First-principles data

InGeP in P63mc, -4.5% biaxial strain in the (11-20) plane by r2SCAN → DOS within ~0.2 eV of E_F 0.314 states/eV per atom
AlNbRu₄Co₂ in Pmm2 by PBEsol → DOS within ~0.2 eV of E_F 1.236 states/eV per atom
PdCd in Pm3̄m by WC → DOS within ~0.2 eV of E_F 0.409 states/eV per atom
Ti₃Te₄ in C2/m by LDA → DOS within ~0.2 eV of E_F 0.964 states/eV per atom
tetragonal MoB, uniaxial strain ∥ [001]: -4.5% by mBEEF → DOS within ~0.2 eV of E_F 0.309 states/eV per atom, E(ε) − E(0) 35.39 meV per atom, uniaxial stress σ (positive in tension) -25.69 GPa
FeZnPb₂O₆ in R3, uniaxial strain ∥ [0001]: -1.5% by SOGGA → DOS within ~0.2 eV of E_F 0.249 states/eV per atom, degree of spin polarisation around E_F -42.15 %, maximum atom-resolved spin moment 3.705 μB
A15 Ta by LDA → DOS within ~0.2 eV of E_F 1.095 states/eV per atom
Ta₃VC₄ in Pm3̄m, uniaxial strain ∥ [001]: +1.6% by r2SCAN → DOS within ~0.2 eV of E_F 0.443 states/eV per atom, E(ε) − E(0) 4.152 meV per atom, uniaxial stress σ (positive in tension) 8.227 GPa
1T-NbS₂ in P3̄m1 by LDA (VWN) → DOS within ~0.2 eV of E_F 0.617 states/eV per atom, mean magnitude of the group velocity on the Fermi surface 4.372 10⁵ m/s
Ti₃Co₂Au₃ in P6̄2m, [112̄0]–[0001] shear strain: +3.38% by r2SCAN → DOS within ~0.2 eV of E_F 0.690 states/eV per atom, E(ε) − E(0) 3.226 meV per atom, shear stress τ 2.051 GPa
NbCu₂ in Fd3̄m by r2SCAN → DOS within ~0.2 eV of E_F 0.765 states/eV per atom, degree of spin polarisation around E_F -16.13 %, shear modulus (VRH average) 72.86 GPa, polycrystalline Young's modulus (Hill) 192.2 GPa, elastic constant C11 282.1 GPa, elastic constant C12 124.3 GPa
RuPt₄NiGe₄ in Amm2 by BEEF-vdW → DOS within ~0.2 eV of E_F 0.525 states/eV per atom
Ni₅SnAs₂ in Immm by PBEsol → DOS within ~0.2 eV of E_F 0.680 states/eV per atom, shear modulus (VRH average) 57.43 GPa, polycrystalline Young's modulus (Hill) 154.8 GPa, Poisson's ratio (Voigt–Reuss–Hill average) 0.347, longitudinal acoustic velocity (polycrystalline average) 5.279 km s⁻¹, shear sound speed (polycrystalline) 2.552 km s⁻¹
MgCu2WN4 in I-42m, -1.5% uniaxial strain along [100] by PBEsol → DOS within ~0.2 eV of E_F 0.663 states/eV per atom, E(ε) − E(0) 0.611 meV per atom, uniaxial stress σ (positive in tension) -1.144 GPa
NiGaSn2O6 in R3 by PBEsol → DOS within ~0.2 eV of E_F 0.335 states/eV per atom, degree of spin polarisation around E_F -81.31 %, maximum atom-resolved spin moment 1.294 μB
Sr₄Zn₃Ga in Pmm2 by HISS → DOS within ~0.2 eV of E_F 0.607 states/eV per atom
AuPd₄ in I4/mmm by r2SCAN → DOS within ~0.2 eV of E_F 1.618 states/eV per atom
ZrHg2Sb in I-4m2, -1.6% biaxial strain in the (001) plane by r2SCAN+SOC → DOS within ~0.2 eV of E_F 0.454 states/eV per atom, mean magnitude of the group velocity on the Fermi surface 4.771 10⁵ m/s
PtSe₂ in R3̄m by LDA → DOS within ~0.2 eV of E_F 0.115 states/eV per atom, shear modulus (VRH average) 22.51 GPa, polycrystalline Young's modulus (Hill) 59.38 GPa, elastic constant C11 142.0 GPa, elastic constant C12 58.74 GPa
Zr₃O in R3̄c, (112̄0)-plane biaxial strain: +1% by r2SCAN → DOS within ~0.2 eV of E_F 0.382 states/eV per atom, E(ε) − E(0) 2.355 meV per atom, mean in-plane normal stress in the tension-positive convention 2.068 GPa
K₃RbPbP₂ in R3m by PBEsol → DOS within ~0.2 eV of E_F 1.019 states/eV per atom
YIr₂In in P6₃/mmc by r2SCAN → DOS within ~0.2 eV of E_F 0.953 states/eV per atom
BaPdZn₃ in Pm3̄m, at 2 GPa by WC → DOS within ~0.2 eV of E_F 0.544 states/eV per atom
CsTaBr3 in P63/mmc, on the lattice of CsTaCl3 by r2SCAN (remark: doubtful: the k-mesh, or the interpolation on it, may be too coarse) → DOS within ~0.2 eV of E_F 0.284 states/eV per atom
Ba₂Ag₂TiSe₄S in Cm by r2SCAN → DOS within ~0.2 eV of E_F 0.088 states/eV per atom
Pd₈TeS in P4̄, [110]–[001] shear strain: +1.5% by HSE06 → DOS within ~0.2 eV of E_F 0.339 states/eV per atom, E(ε) − E(0) 0.448 meV per atom, shear stress τ 0.597 GPa
Sc₂NbB₆ in P6/mmm, [112̄0]–[11̄00] shear strain: +3.6% by PBEsol → DOS within ~0.2 eV of E_F 0.182 states/eV per atom, E(ε) − E(0) 10.18 meV per atom, shear stress τ 9.697 GPa
UCo₂In in Fm3̄m by MS0 (remark: doubtful) → DOS within ~0.2 eV of E_F 1.277 states/eV per atom, mean magnitude of the group velocity on the Fermi surface 1.914 10⁵ m/s, degree of spin polarisation around E_F -58.55 %, maximum atom-resolved spin moment 1.851 μB
Y₃CoZn₂ in P4/mmm by r2SCAN+rVV10 (remark: doubtful) → DOS within ~0.2 eV of E_F 0.635 states/eV per atom
Fe4PtNi in Cmmm, +1.6% biaxial strain in the (001) plane by MVS → DOS within ~0.2 eV of E_F 0.850 states/eV per atom, degree of spin polarisation around E_F -68.27 %, maximum atom-resolved spin moment 2.946 μB
MoPd in Pm3̄m by MS2 → DOS within ~0.2 eV of E_F 1.614 states/eV per atom, mean magnitude of the group velocity on the Fermi surface 3.514 10⁵ m/s
Ag₂Si₃ in P3̄m1 by r2SCAN → DOS within ~0.2 eV of E_F 0.264 states/eV per atom